Simulation summary

Crystal & Space group & Case & Theory & Remark & Result \\
\hline
SiH₂Br₂* dissociation to SiH₂Br* + Br* at the (110) surface of molybdenum & - & - & RPBE//rev-vdW-DF2 & it probably has a faster way to split; further bonds break past the saddle & E_a from the adsorbed reactant 0.19 eV; apparent activation barrier, referenced to the gas-phase reactant -1.46 eV \\
3C-silicon carbide & F-43m & nitrogen–hydrogen complex (N_C–Hᵢ), lowest-energy structure taken separately for each charge & DD-r2SCAN & the pair may not be bound; not checked against measurements & relaxation volume (charge state +2, electron reservoir at the VBM) -0.5 Å^3; relaxation volume in charge state +2 with the Fermi level at the conduction band minimum -1.1 Å^3; lower bound over defect orientations of the formation energy change per unit tensile biaxial strain in the (001) plane, charge +2, Fermi level at VBM -15 meV/%; maximum dE_f/dε over defect orientations for biaxial tensile strain in the (001) plane, q = +2, E_F at the VBM 24 meV/%; lowest slope of formation energy vs. tensile strain among defect orientations, uniaxial stress along [110], charge +2, Fermi level at the valence band maximum -28 meV/%; strain coefficient of the formation energy (tension positive) for uniaxial loading along [110] with free lateral relaxation, most positive over orientations, charge +2, Fermi level at E_V 29 meV/% \\
Al & Fm-3m & - & RPBE & not checked against measurements & ballistic conductance per unit area across the (001) plane 1.52 ×10¹⁵ S/m²; ballistic conductance per unit area across the (110) plane 1.44 ×10¹⁵ S/m²; ballistic conductance per unit area across the (111) plane 1.46 ×10¹⁵ S/m²; ⟨G/A⟩ in the ballistic limit, averaged over all plane normals 1.47 ×10¹⁵ S/m² \\
Cu & Fm-3m & under a constant hydrostatic tension of 2 GPa, in tension along [100], other stresses relaxed, stress and strain counted from the hydrostatic state & PBEsol & - & true tensile stress at 1% strain 0.88 GPa; true tensile stress at 2.5% strain 2.30 GPa; true tensile stress at 5% strain 4.96 GPa; true tensile stress at 7.5% strain 7.74 GPa; true tensile stress at 10% strain 10.5 GPa \\
Si(100)-(2×1), with one Cl on each dimer atom & - & reaction Cl* + Si2H6 → SiH3* + SiH3Cl, 1.18 nm² cell & ωB97M-V//r2SCAN+rVV10 & r2SCAN+rVV10 missed its lab check on barriers; a higher saddle may lie on the way; the saddle covers only part of the step & saddle-point energy relative to the isolated reactants 2.10 eV \\
SiO* on Al-terminated θ-CuAl₂(001) & - & - & detailed balance with unit sticking on r2SCAN+rVV10//rev-vdW-DF2 & the same calculation in rev-vdW-DF2 missed its lab check on binding energies & base-10 logarithm of the desorption rate constant in s⁻¹ at 200 °C -14.3; base-10 logarithm of the desorption rate constant in s⁻¹ at 300 °C -8.9; base-10 logarithm of the desorption rate constant in s⁻¹ at 400 °C -5.1 \\
RuF₄* on RuAl(100) (Al-terminated) with 11.2 F per nm² pre-adsorbed & - & in-plane cell area 1.07 nm² & RPBE//rev-vdW-DF2 & the same calculation in rev-vdW-DF2 missed its lab check on clean surfaces; the surface itself rearranges; the layer rearranges into a higher form than its reference, and a lower one may exist & E_ads (negative if bound) -2.60 eV; adsorption energy relative to that on the clean surface (positive = destabilized) 4.54 eV \\
the aqueous cleavage of the Si-N bond of Si(OH)3-NH2 (a cluster model of silicon nitride) by HF2⁻ & - & 3 further explicit waters, etchant at 1 mol/L, associative path & ωB97M-V/SMD//B3LYP-D4 & this method missed its lab check; the change with temperature is unreliable; ωB97M-V's Si-N barriers are far below those from measured etch rates & overall free-energy barrier ΔG‡ (80 °C, largest climb from the reactants or any earlier minimum) 42.2 kJ mol⁻¹; log10 of the reaction rate per bond in 1/s from the Eyring equation at 80 °C with 1 M etchant 6.6 \\